{"compound": "amorphous In-Zn oxide (In:Zn = 1:3)", "system": "O atom (bonded to 2 In and 2 Zn; 3.32 Å from the defect) at an O vacancy (charge +2; the missing O was bonded to 1 In and 3 Zn; nearest metals Zn at 2.1 Å, Zn at 2.1 Å, In at 2.5 Å, Zn at 2.8 Å and In at 3.3 Å)", "method": "r²SCAN", "remark": "such values missed their lab check; a learned potential made the glass", "¹⁷O QCC (C_Q) [MHz]": -2.56, "η (EFG)": 0.28}
{"compound": "monoclinic hafnium(IV) oxide", "space_group": "P21/c, monoclinic", "system": "Nb(Hf)–Y(Hf), charge +1, spin 1/2, about C1 symmetry, nucleus: O with 3 Hf at 2.03 to 2.16 Å, 2.74 Å from the atom with the most spin", "method": "HSE", "¹⁷O A-tensor eigenvalue of smallest magnitude [MHz]": -0.08, "¹⁷O principal hyperfine coupling constant (middle by magnitude) [MHz]": 0.29, "oxygen-17 hyperfine interaction tensor eigenvalue farthest from zero [MHz]": -31.3, "core-polarization contribution to the ¹⁷O isotropic hyperfine coupling constant [MHz]": 8.80}
{"compound": "an O vacancy near the interface of amorphous SiO2 on amorphous InGaZnO4 (model 2)", "system": "0.5 Å into the amorphous InGaZnO4 from interface 2", "method": "HISS", "remark": "one site in one model; one charge is only metastable; the defect moves or rebonds away from this site; a lower structure may be missing; the same calculation in HSE06 missed its lab check", "(+2/+1) charge transition level above the VBM of amorphous InGaZnO4 [eV]": 5.29}
{"compound": "gaseous ScH(NMe2)2", "system": "name: bis(dimethylamido)hydridoscandium", "method": "B2GP-PLYP-D3(BJ)//ωB97X-D3(BJ)", "remark": "not checked against measurements", "vertical ionization potential [eV]": 8.00, "adiabatic ionization energy [eV]": 7.45, "EA_adiab [eV]": 0.28, "vertical detachment energy (VDE) of the anion [eV]": 0.52}
{"compound": "gas-phase reaction WO2Cl2 + HBr → WO2BrCl + HCl", "method": "PBE0-D3(BJ)//ωB97X-D3(BJ)", "remark": "the same calculation in ωB97M-V missed its lab check on activation energies", "Δ‡H at 298 K (singlet PES, referenced to separated reactants) [kJ mol⁻¹]": 39.5}
{"compound": "the aqueous equilibrium [Ce(H2O)8]³⁺ + C9H6NO⁻ ⇌ [Ce(C9H6NO)(H2O)6]²⁺ + 2 H2O", "system": "ligand, in any protonation state: 8-hydroxyquinolinate", "method": "LC-ωPBE-D3(BJ)/SMD//B3LYP-D4 with no outer waters", "remark": "the same calculation in ωB97M-V/SMD missed its lab check; the method's mean absolute error on like measurements is 10.4 log units", "log stability constant (log₁₀ K) at 25 °C": 15.2}
{"compound": "Zn at the grain boundary of a Σ7 (321)[-111] symmetric tilt bicrystal of fcc Rh", "system": "substitutional at Rh site, 3.7 solute atoms/nm²", "method": "r²SCAN + Landauer transport", "remark": "this method missed its lab check on pure metals' clean boundaries; may not be converged", "additional specific resistance due to the solute [fΩ m²]": -0.020, "area-specific resistance [fΩ m²]": 0.483, "mean reflection coefficient for electrons [%]": 52.8, "Landauer–Büttiker conductance per unit area [×10¹⁵ S/m²]": 1.092}
{"compound": "hafnium zirconate", "space_group": "Pc, monoclinic", "system": "point defect Au(Hf), polar orthorhombic phase, Hf and Zr in alternate (001) planes, charge -2, spin 1/2, about C1 symmetry, nucleus: O with 1 Zr at 2.07 Å, 1 Hf at 2.08 Å and 1 Au at 2.09 Å, 2.09 Å from the atom with the most spin", "method": "HSE", "¹⁷O A-tensor eigenvalue of smallest magnitude [MHz]": -48.7, "¹⁷O principal hyperfine coupling constant (middle by magnitude) [MHz]": -49.1, "oxygen-17 hyperfine interaction tensor eigenvalue farthest from zero [MHz]": -100, "core-polarization contribution to the ¹⁷O isotropic hyperfine coupling constant [MHz]": 13.7}
{"compound": "Cu(CH3C(CH2)CH3) adsorbed on Al/Cu-terminated η2-CuAl(001) (axes b < c < a)", "method": "r²SCAN+rVV10//rev-vdW-DF2", "remark": "the same calculation in rev-vdW-DF2 missed its lab check", "ΔE_f (vs. Cu(s), CH4(g), H2(g)) [eV]": 3.25}
{"compound": "the gas-phase reaction Hf(N(CH3)2)3Cp + SiH(NH2)3 → HfH(N(CH3)2)3 + Si(NH2)3(cyclo[CHCHCHCHCH])", "system": "second reactant: a molecular model of a hydride on nitride; surface modeled: silicon nitride", "method": "ωB97X-D3(BJ)", "ΔS_r(T = 298 K, P = 1 bar) [J/(mol K)]": 21.8, "ΔZPVE from reactants to products [kJ mol⁻¹]": -8.5}
{"compound": "Mo(110)-(2×1)-O (θ = 1/2, 3-fold hollow sites)", "system": "O atom (in C12H10Co2O6; bonded to C; one of 5 alike) of reacted dicobalt hexacarbonyl tert-butylacetylene (rearranged), adsorbed at a surface density of 0.55 × 10¹⁴ per cm²", "method": "PBEsol ΔSCF on r²SCAN+rVV10 geometries", "remark": "its lab check passed, but had no case like this; other products may be lower", "O 1s BE (vs. E_F, one-point calibration to experiment) [eV]": 532.46}
{"compound": "reaction Ir(Me-amd)(CO)2* → Ir(Me-amd)(CO)* + CO* on Ir(111) precovered with 7.4 Si per nm²", "system": "1.61 nm² cell, Me-amd: N,N'-dimethylacetamidinate", "method": "RPBE//rev-vdW-DF2", "remark": "the barrier may be far too high, as the path may not begin at the reactant's lowest pose", "transition-state energy referenced to the vapor-phase reactant [eV]": 0.26}
{"compound": "SiO2/GaN system (polar GaN orientations)", "system": "Ga atom (bonded to 3 N at 2.01 to 2.04 Å and 1 Si at 2.48 Å; 1.8 Å from the defect's centre; 0.5 Å into the GaN from the interface at the Ga face (0001) of GaN) at an O vacancy (charge 0; 0.7 Å into the amorphous SiO2 from the interface at the Ga face (0001) of GaN) in a stack", "method": "PBEsol ΔSCF on HSE06 geometries", "remark": "atoms' shifts narrowly missed their lab check; one small model of the interface", "defect-induced shift in the Ga 2p binding energy of the same atom [eV]": -0.80, "initial-state contribution to the Ga 2p core-level shift relative to the same atom without the defect [eV]": -0.50, "final-state (screening) contribution to the Ga 2p binding energy shift relative to the same atom in the defect-free structure [eV]": -0.30}
{"compound": "O vacancy decorated with two H atoms in amorphous InGaZnO4 quenched at 3 K/ps", "system": "mean across sites", "method": "r²SCAN + transition-state theory", "remark": "a learned potential made the glass; not checked against measurements; only 4 of 8 sites gave a value; in r2SCAN it would probably ionise first at some sites", "log10 of the lowest-barrier hop rate per second, two H on metals → one H on metal + hydroxyl, charge 0, 100 °C": -2.6, "log10 of the lowest-barrier hop rate per second, two H on metals → one H on metal + hydroxyl, charge 0, 250 °C": 1.9, "log10 of the lowest-barrier hop rate per second, two H on metals → one H on metal + hydroxyl, charge 0, 400 °C": 4.4}
{"compound": "amorphous Si2N2O with surface concentrations [NH2] = 1.7 nm⁻², [OH] = 3.4 nm⁻² and [NH] = 3.4 nm⁻²", "system": "etch step (*NH)(*O)Si(OH)2 + H2O(g) → (*O)Si(OH)3 + *NH2 (H2O breaking the Si-N back bond; once the site has reacted with 1 H2O), scission of the 1.71 Å bond at the Si with starting bonds Si-O 1.62, 1.63, 1.66 Å and Si-N 1.71 Å, in-plane cell area 1.18 nm²", "method": "transition-state theory on HSE06-D3(BJ)//r²SCAN+rVV10", "remark": "r2SCAN+rVV10 missed its lab check on barriers; its edge-sharing tetrahedra may be unusually reactive; one patch of a glass that a learned potential made; one site of one small amorphous model; the surface is metastable, as it has a lower form", "log10 reaction rate (s⁻¹ per free site, from gas, 1 Torr, 250 °C)": -12.0, "log10 reaction rate (s⁻¹ per free site, from gas, 1 Torr, 600 °C)": -6.3, "log10 of the rate constant in s⁻¹ for reaction from the adsorbed state at 25 °C": -23.3, "log10 of the rate constant in s⁻¹ for reaction from the adsorbed state at 250 °C": -8.1, "log10 of the rate constant in s⁻¹ for reaction from the adsorbed state at 600 °C": 0.0}
{"compound": "F-43m CdTe host with aluminum incorporated at 1.56% of the cadmium lattice positions (2.3×10²⁰ cm⁻³)", "system": "ordered doping with neutral centers, lattice parameters constrained to undoped r2SCAN+rVV10 values, excluding spin-orbit coupling", "method": "TASK on r²SCAN geometries", "remark": "the same calculation in HSE06 missed its lab check", "calculated shift in band-gap energy when the undoped host is given as many electrons, balanced by a uniform positive background charge [eV]": -0.016, "absorption-edge upshift ΔE (undoped host + jellium, same electron concentration n) [eV]": 0.718, "optical mass of the pristine host at the same free-electron density with compensating jellium [m_0]": 0.296, "bare plasma energy of the jellium-doped host at the same electron density [eV]": 1.02}
{"compound": "NiAl", "space_group": "Pm-3m", "system": "Ir on Ni's site", "method": "optB86b-vdW on r²SCAN geometries", "remark": "not checked against measurements", "solution energy of Ir relative to bulk Ir and bulk Ni [eV]": -0.36}
{"compound": "dissociation of adsorbed CHCH2NH2 into adsorbed CCH2NH2 and H on the Co/Si-terminated CoSi2(110) surface", "method": "harmonic transition-state theory on rev-vdW-DF2", "remark": "this method missed its lab check on barriers; a much lower path may exist", "200 °C forward rate constant, log10(k/s⁻¹)": -0.4, "300 °C forward rate constant, log10(k/s⁻¹)": 2.1, "400 °C forward rate constant, log10(k/s⁻¹)": 3.8, "log10 of the site-normalized backward rate constant in s⁻¹ at unit coverages, 300 °C": 7.4}
{"compound": "tetragonal SrTiO3", "space_group": "I4/mcm", "system": "Re on Ti's site, net spin 2 μB at charge +1 and 3 μB at charge 0", "method": "HSE", "remark": "depends on the cell's size; may include a distortion of the host itself", "ΔQ (+1/0) [amu^½ Å]": 1.45, "peak atomic displacement for the +1/0 charge-state pair [angstrom]": 0.08}
{"compound": "diamond-cubic germanium", "system": "In(Ge)–P(Ge), at the measured lattice, charge 0, atom: P with 3 Ge at 2.39 Å and 1 In at 2.56 Å, part of the defect", "method": "HSE06 ΔSCF on r²SCAN geometries", "remark": "such values missed their lab check, which had only other elements; one k-point can split like atoms by about 0.3 eV", "P 2p BE shift referenced to the phosphorus-on-germanium defect with charge +1 [eV]": -0.62}
{"compound": "solid Fe(C8H9O2)2 (C8H9O2 has SMILES CCOC([O-])=C1C=CC=C1)", "system": "molecular solid crystallizing in P21/c, primitive cell containing 4 formula units", "method": "r²SCAN+rVV10//rev-vdW-DF2", "remark": "the same calculation in rev-vdW-DF2 missed its lab check on differences between like compounds", "static-lattice sublimation energy [kJ mol⁻¹]": 134.1, "enthalpy of sublimation at 298 K, estimated as the static sublimation energy minus 2RT [kJ mol⁻¹]": 129.1}
{"compound": "amorphous phase of In-Ga-Zn-O with 1:2:1 cation stoichiometry", "system": "18 Zn atoms, sample 7, generated by quenching, no defect introduced", "method": "r²SCAN with semicore states", "remark": "such values missed their lab check; a learned potential made the glass", "all-site mean magnitude of C_Q (eQV_zz/h) for ⁶⁷Zn [MHz]": 22.0, "average absolute nuclear quadrupole coupling constant (C_Q) of ⁶⁷Zn for the 15 sites with 4-fold oxygen coordination [MHz]": 22.1}
{"compound": "amorphous Ga2O3", "system": "O atom (neighbours Ga at 1.86 Å (which has 4 O), Ga at 1.88 Å (5 O), Ga at 1.95 Å (5 O)), no defects, quench #6, broadening = 1 eV, energy calibrated to expt. ZnO peak", "method": "LAK with a full core hole on r²SCAN geometries", "remark": "not checked against measurements; a learned potential made the glass", "O K-edge σ_abs at peak 1 of 3 [Mb]": 1.18, "peak absorption cross section at the oxygen K edge (2nd peak out of 3) [Mb]": 1.01, "O K-edge absorption cross section at the 3rd of 3 peaks [Mb]": 0.58}
{"compound": "bare rutile SnO2(110)", "system": "ordered monolayer of C6H6O (R-OH → RO* + H*, R = phenyl, H* on a surface anion)", "method": "BEEF-vdW on rev-vdW-DF2 geometries", "remark": "this kind of calculation missed its lab check; sensitive to the slab's thickness", "most favourable monolayer density in terms of energy per molecule (of 2.33, 3.11 and 4.66) [molecules/nm²]": 2.33}
{"compound": "wurtzite ZnO with 8.33% Be on the cation sublattice", "system": "(0001) thin film, in-plane biaxial strain -2%, one Zn44Be4O48 quasirandom supercell, homogeneous ferroelectric switching along the path through the planar h-BN-like configuration", "method": "r²SCAN+rVV10", "remark": "this method missed its lab check; real films switch at far lower fields", "intrinsic coercive field for forward switching, from the steepest slope of the energy path [MV/cm]": 41.2, "backward-switching intrinsic E_c, from the steepest gradient of the energy–polarization path [MV/cm]": 42.3}
{"compound": "Co/Pd(111) (single adatom, B step, triangular microfacet)", "method": "GGA-PBEsol", "remark": "the same calculation in r2SCAN+rVV10 missed its lab check on barriers; the adatom is metastable, as it's lower once it enters or rearranges the surface", "hop barrier on the terrace at the top of the step [eV]": 0.165, "migration barrier along the step bottom, by hopping [eV]": 0.305, "interlayer hopping barrier E_a, upper step edge → lower terrace [eV]": 0.712, "Ehrlich–Schwöbel barrier via hopping (saddle-point energy at the step minus that on the terrace) [eV]": 0.563, "E_a for step descent by exchange (initial state at the upper step edge) [eV]": 0.121, "Ehrlich–Schwöbel barrier via atomic exchange (saddle-point energy at the step minus that on the terrace) [eV]": -0.028}
{"compound": "Ni(111) clean surface", "system": "reaction SiMe3(NMe2) → SiMe3* + NMe2* (dissociative adsorption), A = 0.83 nm² per surface cell", "method": "r²SCAN+rVV10", "remark": "not checked against measurements", "ΔE_ads before reaction (negative if bound) [eV]": -1.18, "best-site reaction energy, separated reactants to product (best of the sites found) [eV]": -1.40}
{"compound": "wurtzite aluminium nitride", "space_group": "P63mc, hexagonal", "system": "C(N)–Ga(Al), charge +1, spin 1, about C1 symmetry, nucleus: Ga with 3 N at 1.90 to 1.94 Å and 1 C at 2.00 Å, part of the defect, 2.0 Å from the atom with the most spin", "method": "PBEsol on HSE06 geometries", "remark": "the isotropic part lacks core polarization", "A_iso(⁶⁹Ga) [MHz]": -61.5, "axial hyperfine coupling constant b of ⁶⁹Ga (with A∥ = a + 2b) [MHz]": 8.59}
{"compound": "bare Cu(110)", "system": "surface Cu atom (bonded to 11 Cu, and to Si of the adsorbate; 1.2 Å below the adsorbate-free surface's top heavy atom) beside the adsorbed product of the step SiH2Cl2 → SiH2Cl* + Cl*, coverage 0.93 per nm²", "method": "PBEsol ΔSCF on r²SCAN+rVV10 geometries", "remark": "its lab check passed, but had no case like this; the product may have lower forms", "Cu 2p3/2 BE (vs. E_F, one-point calibration to experiment) [eV]": 933.10, "Cu 2p3/2 BE shift from the substrate signal [eV]": 0.29}
{"compound": "amorphous AlF3", "system": "ligand transfer F* + BCl3 → Cl* + BFCl2, which hands Cl to a top Al atom (originally bonded to 5 F), 1.39 nm² cell", "method": "transition-state theory on RPBE//r²SCAN+rVV10", "remark": "r2SCAN+rVV10 missed its lab check on barriers; one site of one small amorphous model; the barrier may be largely the molecule's release from another site", "log10 of the rate per empty site in s⁻¹ for gas-phase reactant at 1 Torr crossing the barrier at 150 °C": -6.3, "log10 of the rate per empty site in s⁻¹ for gas-phase reactant at 1 Torr crossing the barrier at 250 °C": -4.9, "log10 of the rate per empty site in s⁻¹ for gas-phase reactant at 1 Torr crossing the barrier at 350 °C": -3.9}
{"compound": "parallel bilayer of H-WTe2 on HfS2 with its upper layer shifted 7/12 of the cell's long diagonal from AbC CaC stacking", "system": "sites lettered from the bottom, anions in capitals, strained to a common lattice, AbC AbA is at 1/3", "method": "r²SCAN+rVV10", "remark": "not checked against measurements; rough, as the gap is nearly or fully closed", "energy relative to AbC AbA stacking [meV per unit cell]": 12.46, "interlayer distance between facing atomic planes [angstrom]": 3.394, "dipole potential step (upper vacuum relative to lower vacuum) [mV]": 273.2}
{"compound": "CaF2", "space_group": "Fm-3m", "system": "Co on Ca's site", "method": "HSE", "remark": "this charge state isn't settled", "closest cobalt–fluorine distance, charge state +2 [angstrom]": 1.77, "Co off-site displacement, q = +2 [angstrom]": 0.46, "closest cobalt–fluorine distance, charge state +1 [angstrom]": 1.88, "Co off-site displacement, q = +1 [angstrom]": 0.16, "closest cobalt–fluorine distance, charge state -1 [angstrom]": 2.34, "Co off-site displacement, q = -1 [angstrom]": 0.05}